Computed values

Compound	Space group	System	Functional	Remark	Result
quartz (silica)	P3_221	gallium-for-silicon substitution, charge 0, spin 1/2, about C1 symmetry, nucleus: O with 1 Si at 1.60 Å and 1 Ga at 1.77 Å, 2.79 Å from the atom with the most spin	DFT-HSE06	HSE06, which gave the structure, may spread the hole too far	net p spin on the atom (in its PAW sphere) 0.038 electrons
iPrOH adsorbed on bare TiN(111), ending in Ti	-	non-dissociative adsorption, θ = 1.08 nm⁻²	r2SCAN+rVV10	the slab's magnetism is unchecked; the slab's magnetism is probably much exaggerated; at best metastable, as a reacted form is lower in r2SCAN+rVV10	deformation energy of the surface 0.04 eV; deformation energy of the adsorbate 0.11 eV; interaction energy of the deformed adsorbate and surface -1.42 eV; nonlocal dispersion term of the adsorption energy -0.36 eV
C(CHCH3)CHCH(O)CHCHCH ring adsorbed on Mo(111)	-	-	rev-vdW-DF2	-	net Bader charge on the adsorbate -1.62 e; work function change on adsorption (one adsorbate per 1.2 nm²) -0.44 eV; highest harmonic wavenumber of the adsorbate 3113 cm-1
a-HfO2 with OH coverage of 6.7 nm⁻²	-	Cl atom (bonded to Mo; accepting an H bond from O) of intact adsorbed MoOCl4, θ = 0.84 nm⁻²	r2SCAN ΔSCF on r2SCAN+rVV10 geometries	not checked against measurements; one small patch, and a learned potential made the glass; at best metastable, as a reacted form is lower; a bond of the surface opens	core-level Cl 2p3/2 binding-energy shift (relative to Cl bonded to Mo in gaseous MoOCl4) -3.11 eV; initial-state part of the Cl 2p3/2 shift (relative to Cl bonded to Mo in gaseous MoOCl4) -2.32 eV; final-state (screening) part of the Cl 2p3/2 shift (relative to Cl bonded to Mo in gaseous MoOCl4) -0.79 eV
decomposition of chemisorbed or physisorbed CH3CH2CH2CH to surface-bound CH3CH2CH2C and H on Ni/Si-terminated NiSi(111)	-	-	rev-vdW-DF2	this method missed its lab check	activation barrier from the adsorbed reactant 1.14 eV
clean Co(0001) surface	-	reaction Ru(dmbd)(CO)3 → C9H9O3Ru* + H* (by C-H scission; Ru(dmbd)(CO)3 = tricarbonyl(2,3-dimethylbutadiene)ruthenium), slab cell with a surface area of 0.84 nm²	RPBE//r2SCAN+rVV10	r2SCAN+rVV10 missed its lab check on barriers; crowded by its periodic images	activation barrier (from the adsorbed state) 0.76 eV; transition-state energy (relative to the separated reactants) 0.84 eV
adsorbed Rh(C2H4)Cl2 on Al/Rh-terminated RhAl(110)	-	-	optB88-vdW//rev-vdW-DF2	the same calculation in rev-vdW-DF2 missed its lab check; some starts fell apart, so it may be short-lived	formation energy (against Rh(s), CH4(g), HCl(g) and H2(g)) -0.14 eV
gas-phase reaction CH3N(CH3)CHO → CH3N(CH2)CHO + H	-	-	a collision-limit estimate on r2SCAN-D4//PBE0-D3(BJ) with Lindemann falloff	not checked against measurements	log10 of an upper bound on the rate constant in s⁻¹ (300 °C, in 100 Pa of N2) -16.8
diamond cubic silicon	Fd-3m	fluorine interstitial complexed with a substitutional platinum atom, q = 0, S = 1/2, approximate Cs symmetry	DD-PBE0 on HSE06 geometries	sensitive to the k-mesh	net spin on all the F atoms 0.00 electrons; net spin on all the Pt atoms 0.19 electrons; net spin on all the Si atoms 0.81 electrons
Y-doped wurtzite Al0.75Sc0.25N with Y on 8.33% of cation sites	-	(0001) epitaxial film, biaxial strain of +3%, alloy modelled by one Al32Sc12Y4N48 SQS, spatially uniform P reversal passing through hexagonal BN-like layers	HSE06 on r2SCAN+rVV10 geometries	-	theoretical band gap (at the transition state) 2.64 eV
an extra Sc atom in hydrogenated amorphous silicon carbonitride (SiCN:H) with 39% H	-	charge +3, Fermi level at mid-gap, mean over cells' lowest sites	PBEsol on r2SCAN geometries	not checked against measurements; the glass is a bond-switching model; the glass settled further in some cells	solution energy (against bulk Sc) 2.74 eV; solution energy (against a free Sc atom) -1.79 eV
isolated F⁰–Cl⁰ atom pair	-	lowest-lying state found, classical elastic scattering, repulsive part of the interaction, vs. relative kinetic energy	scalar-relativistic CCSD(T)	not checked against measurements	momentum-transfer cross section (at 100 eV) 2.07 Å²; momentum-transfer cross section (at 300 eV) 1.24 Å²; momentum-transfer cross section (at 1000 eV) 0.552 Å²; momentum-transfer cross section (at 3000 eV) 0.219 Å²